Calculated properties

TlNiO3 [Pnma]; r2SCAN; highest spin moment of any atom 1.030 μ_B